Calculated properties

hexagonal Hf<sub>2</sub>NS in P6<sub>3</sub>/mmc was studied in PBEsol, where its E<sub>f</sub> equals -1.66 eV/atom.